DFT results

BaMoP2O8 (P-1), (110) surface plane, O-terminated, with O beneath
functional: r2SCAN+U
mean in-plane tensile surface stress: 1.7 N/m

In2Sr5P6 (Pbam), (010) surface plane, terminated by half a layer of Sr, with Sr and P beneath
functional: r2SCAN+rVV10
mean in-plane tensile surface stress: -0.2 N/m

zinc-blende CuCl (F-43m), (110) surface plane, terminated by half a layer of CuCl, with CuCl beneath
functional: r2SCAN
mean in-plane tensile surface stress: 0.3 N/m

ordered GeTe0.2Se0.8 (C2/m), (31-2) surface plane, Ge5TeSe4-terminated, with Ge5TeSe4 beneath
functional: r2SCAN
mean in-plane tensile surface stress: -1.1 N/m